Calculated properties

* TiCoSi (P-62m), (10-10) surface, 5.2 Å film: DFT-r2SCAN DOS within ~0.2 eV of E_F 1.059 states/eV per atom
* NbPt2Al3 (Pmc21), (110) face, 3.7 Å slab: DFT-PBE (remark: doubtful) DOS within ~0.2 eV of E_F 0.393 states/eV per atom
* Mn2NiAuSb2 (R3m), (11-20) face, 4.3 Å slab: DFT-PBEsol (remark: doubtful) DOS within ~0.2 eV of E_F 0.311 states/eV per atom, spin polarisation of the electronic states near the Fermi level 61.44 %
* TaS2 (R-3m), isolated sheet, 4 layers thick: DFT-r2SCAN DOS within ~0.2 eV of E_F 0.467 states/eV per atom
* CuO (P42/mmc): DFT-r2SCAN DOS within ~0.2 eV of E_F 0.548 states/eV per atom, ⟨v_F⟩ 2.994 10⁵ m/s
* ZrMo2S6 (Cm), isolated sheet, layer number N = 1: DFT (LDA) DOS within ~0.2 eV of E_F 0.576 states/eV per atom
* Nb2WCrN2 (P4mm), (110) face, 8.7 Å slab: DFT-PBEsol (remark: doubtful) DOS within ~0.2 eV of E_F 0.480 states/eV per atom
* PdNiGeSi, (010) surface slab, slab thickness of about 12 Å, indexed in the ordered cell, Ge atoms nearest the surface replaced with Pt: WC DOS within ~0.2 eV of E_F 0.501 states/eV per atom
* Cu2Sb-type MnAlGe (P4/nmm), (100) surface, 7.7 Å film: DFT (LDA) DOS within ~0.2 eV of E_F 0.603 states/eV per atom, spin polarisation of the electronic states near the Fermi level -9.81 %, maximum site-projected spin moment 3.102 μB
* CaF2-type NiSi2, (110) face, 9.6 Å slab: DFT-PBE DOS within ~0.2 eV of E_F 0.320 states/eV per atom
* In6Al, (100) surface slab, thickness ~12 Å, Sn replacing the outermost In atoms: DFT-PBE (remark: doubtful) DOS within ~0.2 eV of E_F 0.410 states/eV per atom
* GeSb2Te4 (R-3m), (10-11) face, 3.7 Å slab: DFT-PBEsol DOS within ~0.2 eV of E_F 0.508 states/eV per atom
* CeCo2Si2 (I4/mmm), (100) face, 7.8 Å slab: r²SCAN+rVV10 (remark: doubtful) DOS within ~0.2 eV of E_F 0.970 states/eV per atom
* SrPd2As2 (I4/mmm), (100) face, 8.9 Å slab: DFT-PBE DOS within ~0.2 eV of E_F 0.422 states/eV per atom
* W2MoSi6 (C2/m), (100) face, 11.8 Å slab: rev-vdW-DF2 DOS within ~0.2 eV of E_F 0.326 states/eV per atom
* delafossite PdCoO2 (R-3m): PBEsol+U (remark: doubtful) DOS within ~0.2 eV of E_F 0.147 states/eV per atom